First-principles data

Ru2RhGa3 in P4/mmm by r2SCAN -> nearest neighbours (Ru–Ga) 2.57 Å, nearest neighbours (Rh–Ga) 2.62 Å
Mg14ZnNiO16 in P4/mmm by r2SCAN+U -> nearest neighbours (Mg–O) 2.08 Å, nearest neighbours (Ni–O) 2.10 Å, nearest neighbours (Zn–O) 2.10 Å
Na3Sr2EuSb2As in Amm2 by r2SCAN+rVV10 -> nearest neighbours (Na–As) 3.01 Å, nearest neighbours (Na–Sb) 3.15 Å, nearest neighbours (Eu–As) 3.18 Å, nearest neighbours (Sr–As) 3.27 Å
CeCI in C2/m by r2SCAN+rVV10 -> nearest neighbours (C–C) 1.34 Å, nearest neighbours (Ce–C) 2.41 Å, nearest neighbours (Ce–I) 3.21 Å
Ce3RuSn6 in Cmcm by r2SCAN -> nearest neighbours (Ru–Sn) 2.62 Å, nearest neighbours (Sn–Sn) 2.96 Å, nearest neighbours (Ce–Sn) 3.24 Å
FrLi2Te2 in P4/nmm by r2SCAN+rVV10 -> nearest neighbours (Li–Te) 2.85 Å, nearest neighbours (Fr–Li) 3.78 Å
Na2CuMnS4 in C2 by r2SCAN -> nearest neighbours (Mn–S) 2.15 Å, nearest neighbours (Cu–S) 2.25 Å, nearest neighbours (Na–S) 2.74 Å
Ti2MoRu in P4/mmm by r2SCAN -> nearest neighbours (Ti–Mo) 2.69 Å, nearest neighbours (Ti–Ru) 2.69 Å
NaCaF4 in C2/m by r2SCAN -> nearest neighbours (F–F) 2.04 Å, nearest neighbours (Na–F) 2.25 Å, nearest neighbours (Ca–F) 2.29 Å
Co2Pt3 in I4/mmm by r2SCAN -> nearest neighbours (Co–Pt) 2.62 Å
LaIr2Al5 in Immm by r2SCAN -> nearest neighbours (Ir–Al) 2.37 Å, nearest neighbours (La–Ir) 3.30 Å
MgCu4P3 in P4/mmm by r2SCAN -> nearest neighbours (P–P) 2.20 Å, nearest neighbours (Cu–P) 2.30 Å, nearest neighbours (Mg–P) 2.95 Å
YNbC2 in R-3m by r2SCAN -> nearest neighbours (Nb–C) 2.27 Å, nearest neighbours (Y–C) 2.48 Å
La3GdCu2O8 in P4mm by r2SCAN -> nearest neighbours (Cu–O) 1.98 Å, nearest neighbours (Gd–O) 2.30 Å, nearest neighbours (La–O) 2.36 Å
BaGa4Se7 in Pmn21 by r2SCAN+rVV10 -> nearest neighbours (Ga–Se) 2.36 Å, nearest neighbours (Ba–Se) 3.50 Å
KPbCo2Cl8 in R-3 by r2SCAN+U+rVV10 -> nearest neighbours (Co–Cl) 2.20 Å, nearest neighbours (Pb–Cl) 2.79 Å, nearest neighbours (K–Cl) 3.49 Å
Hf4RhZn in P4/mmm by r2SCAN -> nearest neighbours (Hf–Rh) 2.82 Å, nearest neighbours (Hf–Zn) 2.89 Å
Ni8GaAs2 in Immm by r2SCAN -> nearest neighbours (Ni–As) 2.36 Å, nearest neighbours (Ni–Ga) 2.44 Å
Ba2ZnGa5 in Cmcm by r2SCAN -> nearest neighbours (Ga–Ga) 2.49 Å, nearest neighbours (Zn–Ga) 2.54 Å, nearest neighbours (Ba–Ga) 3.47 Å
La2MgSi2 in P4/mbm by r2SCAN -> nearest neighbours (Si–Si) 2.40 Å, nearest neighbours (Mg–Si) 3.04 Å, nearest neighbours (La–Si) 3.15 Å
TaMnRuIr in F-43m by r2SCAN -> nearest neighbours (Mn–Ru) 2.69 Å, nearest neighbours (Ta–Ir) 2.69 Å, nearest neighbours (Ta–Ru) 2.69 Å
TiMnAl2 in P4/mmm by r2SCAN -> nearest neighbours (Al–Al) 2.78 Å, nearest neighbours (Ti–Mn) 2.78 Å
Li3YBr6 in C2/c by r2SCAN+rVV10 -> nearest neighbours (Li–Br) 2.70 Å, nearest neighbours (Y–Br) 2.78 Å
K4CrO5 in I4 by r2SCAN -> nearest neighbours (Cr–O) 1.66 Å, nearest neighbours (K–O) 2.57 Å